## reaction Co(acac)3* → Co(CH3C(O)CHC(CH2)O)(acac)2* + H* on Si-terminated CoSi2(111) precovered with 16.1 Si per nm², 1.49 nm² cell, acac: acetylacetonate
r2SCAN+rVV10//rev-vdW-DF2 results
remark: the same calculation in rev-vdW-DF2 missed its lab check on clean surfaces' barriers; it binds differently on the clean surface
change in transition-state energy from the clean surface, with both energies relative to the gas: 0.40 eV